At the DD-r2SCAN level, P(O) in monoclinic Ga2O3 (on the O site with 4 Ga neighbours at a mean 2.01 Å, and after taking an electron on the O site with 3 Ga neighbours at a mean 1.87 Å, net spin 0 μB at charge +7 and 1 μB at charge +6) (remark: it has rearranged away from the named sites; the same atoms are lower as another defect; one charge is never the lowest (negative U); an unsure charge correction; one vibration describes it poorly; such values missed their lab check) shows a Huang Rhys factor (charge +7, from the geometry of charge +6) of 74, an effective phonon energy (charge +7, along the +7/+6 configuration coordinate) of 33 meV and an effective phonon energy (charge +6, along the +7/+6 configuration coordinate) of 29 meV.

According to DD-r2SCAN, Mg(Si)-F(i) in 4H-SiC (at the h site of Si, total magnetic moment 0 μ_B for q = -1 and 1 μ_B for q = -2, metastable configuration for q = -1) (remark: a lower electronic state was found; one charge is never the lowest (negative U); one vibration describes it poorly; such values missed their lab check) has a Huang Rhys factor (charge -1, from the geometry of charge -2) of 37, an effective phonon energy (charge -1, along the -1/-2 configuration coordinate) of 41 meV and an effective phonon energy (charge -2, along the -1/-2 configuration coordinate) of 48 meV.